| Compound | System | Functional | Mean Co–C bond distance [Å] | Shortest intermolecular C···H distance [Å] | Shortest nonbonded H...H distance between molecules [Å] | Shortest nonbonded C...C distance between molecules [Å] | Shortest intermolecular Co···C distance [Å] |
|---|---|---|---|---|---|---|---|
| solid Co(nbd)(C5H5) | molecular solid with C2/c symmetry, 8-formula-unit primitive cell, idealized ordered version of a disordered crystal | rev-vdW-DF2 | 2.041 | 2.64 | 2.15 | 3.53 | 4.08 |